Formula; Space group; Method; Remark; Mean electron mass [electron masses]
Y2Bi3SbO8Br2; I4mm; DFT-r2SCAN; -; 0.27
PdAs₂; C2/c, no. 15; DFT (LDA); -; 0.20
SnHf₃Y₄O₁₄; R3̄m, no. 166; DFT (LDA); -; 0.64
rhombohedral perovskite AlLaO₃; -; PW91; -; 0.89
BiSbI₆; R3, no. 146; GLLB-SC; -; 0.54
GaAlS₃; R3c, no. 161; PBE+D3(BJ); -; 0.19
Zr2SSe3; Cm; revTPSS; doubtful; 0.51
Ge₂Si₂N₄SO; Cm, no. 8; DFT-PBE; -; 0.39